At the DD-PBE0 on HSE06 geometries level, a Ga_{P} center in indium phosphide (charge -1, spin 1/2, about C1 symmetry, nucleus: In with 1 Ga at 2.55 Å and 3 P at 2.57 to 2.62 Å, 2.55 Å from the atom with the most spin) (remark: the isotropic part lacks core polarization) shows an isotropic hyperfine coupling constant a_iso for ¹¹⁵In of 206 MHz and a ¹¹⁵In anisotropic HF coupling A_aniso (A∥ = A_iso + 2A_aniso) of 23.1 MHz. According to PBEsol on HSE06 geometries, Mo_{In}–O_{i} in bixbyite indium oxide (charge 0, spin 1/2, on the In site with 6 O at a mean 2.19 Å, about C1 symmetry, nucleus: In with 6 O at 2.09 to 2.20 Å, 3.89 Å from the atom with the most spin) (remark: the isotropic part lacks core polarization) has an isotropic hyperfine coupling constant a_iso for ¹¹⁵In of 149 MHz and a ¹¹⁵In anisotropic HF coupling A_aniso (A∥ = A_iso + 2A_aniso) of 1.58 MHz. According to DD-PBE0 on HSE06 geometries, a N_{i} center in monoclinic IGZO (P2/m, No. 10) (Ga and Zn ordered in rows, charge 0, spin 1/2, about Cs symmetry, nucleus: In with 6 O at 2.11 to 2.26 Å, 2.93 Å from the atom with the most spin, mean of 2 alike) (remark: the isotropic part lacks core polarization) has an isotropic hyperfine coupling constant a_iso for ¹¹⁵In of 127 MHz and a ¹¹⁵In anisotropic HF coupling A_aniso (A∥ = A_iso + 2A_aniso) of 8.02 MHz. According to HSE06, F on N's site next to In on Ga's site in wurtzite GaN (P63mc) (charge +1, spin 1/2, about Cs symmetry, nucleus: In with 3 N at 2.12 Å, part of the defect and with the most spin) (remark: this charge is never the stable one; the isotropic part lacks core polarization) has an isotropic hyperfine coupling constant a_iso for ¹¹⁵In of 3427 MHz and a ¹¹⁵In anisotropic HF coupling A_aniso (A∥ = A_iso + 2A_aniso) of 122 MHz. At the r2SCAN on HSE06 geometries level, Al_{Hf}–In_{Hf} in monoclinic hafnium oxide (P2_1/c, No. 14) (charge -1, spin 1/2, about C1 symmetry, nucleus: In with 6 O at 2.09 to 2.37 Å, part of the defect, 2.66 Å from the atom with the most spin) (remark: this charge is never the stable one; the isotropic part lacks core polarization) shows an isotropic hyperfine coupling constant a_iso for ¹¹⁵In of -52.6 MHz and a ¹¹⁵In anisotropic HF coupling A_aniso (A∥ = A_iso + 2A_aniso) of 3.52 MHz.